Simulation summary

Hf-substituted perovskite SrTiO3 (1 Hf on Ti sites per 4 formula units), (110) film at +2% biaxial strain, space group P1 / r2SCAN+rVV10 (remark: not checked against measurements; for one orientation of the dopants) / strain energy relative to the stress-free cell 41.0 meV per formula unit / mean in-plane stress (positive if tensile) 5.4 GPa
CaTiO3 in its perovskite form, (001) film at 0% biaxial strain, space group Pnma / LDA (remark: not checked against measurements) / strain energy relative to the stress-free cell 0.2 meV per formula unit / mean in-plane stress (positive if tensile) 0.3 GPa